Formula  Symmetry  Method  Shear modulus G [GPa]  Elastic modulus [GPa]  Poisson's ratio  Theoretical density [g/cm³]  B [GPa]  Universal anisotropic index
TiHfP  No. 189  r2SCAN meta-GGA  104  260  0.24  8.91  169  0.10
La₆Ge₃N₂  No. 139  r2SCAN meta-GGA  29.1  75.6  0.30  5.97  63.3  0.71